compound & symmetry & theory & remark & result \\
\hline
Sc5CoZn4 & P4/mmm & r2SCAN meta-GGA & - & elastic shear modulus 53.4 GPa; E-modulus 133 GPa; Poisson's ratio (μ) 0.24; mass density 5.05 g/cm³; bulk modulus B 84.9 GPa; A^U 0.72 \\
cubic ordered CsHg0.5Cd0.5F3 & #225 & r2SCAN meta-GGA & - & minimum cadmium–fluorine bond distance d_min 2.23 Å; minimum mercury–fluorine bond distance d_min 2.30 Å; minimum cesium–fluorine bond distance d_min 3.20 Å \\
tetragonal V2MoMn & #123 & r2SCAN meta-GGA & - & atomic volume 13.9 Å3/atom \\
LaMnNiSi2 & I-4m2 & r2SCAN meta-GGA & - & EFG Vzz (La) -0.21 ×10²¹ V/m²; EFG asymmetry parameter η at the La site 0.00; absolute value of eQV_zz/h at the lanthanum nucleus 1.07 MHz; frequency of the uppermost La NQR line 0.229 MHz; EFG Vzz (Mn) 0.15 ×10²¹ V/m²; EFG asymmetry parameter η at the Mn site 0.00 \\
monoclinic Y8P3S4 & #12 & r2SCAN meta-GGA & - & enthalpy of formation -2.00 eV per atom \\
GdNb2N4 & Cmcm & r2SCAN meta-GGA & - & net magnetization 0.97 T; spin polarization of the density of states at the Fermi level -20 % \\
tetragonal YZn2Ga2 & #139 & r2SCAN meta-GGA & metallic, and in good metals electrons carry most of the heat & Wiedemann–Franz estimate of the electron thermal conductivity in PBEsol at 300 K 51 W/m·K; ratio of bulk to shear moduli (K/G) 1.94; longitudinal acoustic velocity 4.68 km/s; transverse sound velocity 2.58 km/s; Debye sound velocity vD 2.88 km/s; θD 327 K; lower limit of lattice thermal conductivity 0.80 W/m·K \\
monoclinic CoAlSi & #11 & r2SCAN meta-GGA & - & N_3d(EF) of Co in states/(eV·Co atom) 0.78; N_3p(EF) of Al in states/(eV·Al atom) 0.29; N_3p(EF) of Si in states/(eV·Si atom) 0.25 \\